Task: estimate the r²SCAN+rVV10 result for amorphous SiZrOx (Si:Zr = 75:25) (remark: a learned potential made the glass).
Answer: harmonic vibrational heat capacity per unit mass at 100 K 0.235 J/g·K, harmonic vibrational heat capacity per unit mass at 150 K 0.362 J/g·K, harmonic vibrational heat capacity per unit mass at 200 K 0.466 J/g·K, harmonic vibrational heat capacity per unit mass at 250 K 0.551 J/g·K, harmonic vibrational heat capacity per unit mass at 300 K 0.621 J/g·K and harmonic vibrational heat capacity per unit mass at 400 K 0.726 J/g·K

Task: estimate the HSE result for a Pb atom occupying an Al site (Pb(Al)) in amorphous lanthanum-aluminum-oxygen (20 at.% La, 20 at.% Al and 60 at.% O) (mean over sites) (remark: this method missed its lab check; a learned potential made the glass).
Answer: vertical (Franck–Condon) -1 → 0 transition level above the VBM 0.58 eV and vertical charge transition level below the CBM, charge -1 to 0 4.69 eV

Task: estimate the r²SCAN result for amorphous Fe55B29Co16 (remark: a learned potential made the glass).
Answer: gravimetric density 7.379 g cm⁻³, mean coordination number (MCN) 12.025, mean bond length ⟨d⟩ 2.404 Å and ΔEf -0.028 eV/atom

Q: What does r²SCAN+rVV10 give for amorphous As42Se35Te23 (remark: a learned potential made the glass; this method failed its lab check; its conductivities tend to be low)?
A: The vibrational thermal conductivity at 100 K in the Allen–Feldman model is 0.130 W m-1 K-1, the vibrational thermal conductivity at 150 K in the Allen–Feldman model is 0.137 W m-1 K-1, the vibrational thermal conductivity at 200 K in the Allen–Feldman model is 0.140 W m-1 K-1, the vibrational thermal conductivity at 250 K in the Allen–Feldman model is 0.141 W m-1 K-1, the vibrational thermal conductivity at 400 K in the Allen–Feldman model is 0.142 W m-1 K-1 and the vibrational thermal conductivity at 500 K in the Allen–Feldman model is 0.143 W m-1 K-1.

Task: estimate the r²SCAN+rVV10 result for amorphous In0.9Si0.1Ox (remark: a learned potential made the glass).
Answer: harmonic vibrational heat capacity per unit mass at 100 K 0.171 J/g·K, harmonic vibrational heat capacity per unit mass at 150 K 0.246 J/g·K, harmonic vibrational heat capacity per unit mass at 200 K 0.303 J/g·K, harmonic vibrational heat capacity per unit mass at 250 K 0.345 J/g·K, harmonic vibrational heat capacity per unit mass at 300 K 0.375 J/g·K and harmonic vibrational heat capacity per unit mass at 400 K 0.414 J/g·K

Task: estimate the r²SCAN+rVV10 result for amorphous silicon magnesium oxynitride (Si0.73Mg0.27O0.342N0.925) (remark: a learned potential made the glass; this method failed its lab check; its conductivities tend to be low).
Answer: vibrational thermal conductivity at 600 K in the Allen–Feldman model 1.62 W m-1 K-1

Task: estimate the HSE result for an interstitial H atom (H(i)) in amorphous indium-gallium-zinc-oxygen (14.3 at.% In, 14.3 at.% Ga, 14.3 at.% Zn and 57.1 at.% O) (mean over sites) (remark: this method failed its lab check; a learned potential made the glass; only 1 of 12 sites gave a value).
Answer: Hubbard correlation energy U_eff of the center with charge 0 -0.79 eV

Task: estimate the r²SCAN+rVV10 result for amorphous TiGeOx (Ti:Ge = 91:9) (remark: a learned potential made the glass).
Answer: gravimetric density 3.973 g cm⁻³, Young's modulus 119.069 GPa, average coordination number of the cations 5.551, mean bond length ⟨d⟩ 1.926 Å and ΔEf -3.141 eV/atom